With r2SCAN+rVV10, we obtain for a-Al-Hf-O (cation ratio Al:Hf = 68:32) (remark: a learned potential made the glass) a Cahill-Pohl lower limit to the thermal conductivity at 300 K of 1.2 W/m·K, a Cahill-Pohl lower limit to the thermal conductivity at high T of 1.4 W/m·K, a longitudinal elastic wave speed of 6.11 km/s and a vT of 3.28 km/s. With r2SCAN+rVV10, we obtain for a-Zr-Ti-Y-O (cation ratio Zr:Ti:Y = 57:22:21) (remark: a learned potential made the glass) a Cahill-Pohl lower limit to the thermal conductivity at 300 K of 1.1 W/m·K, a Cahill-Pohl lower limit to the thermal conductivity at high T of 1.3 W/m·K, a longitudinal elastic wave speed of 6.06 km/s and a vT of 3.08 km/s.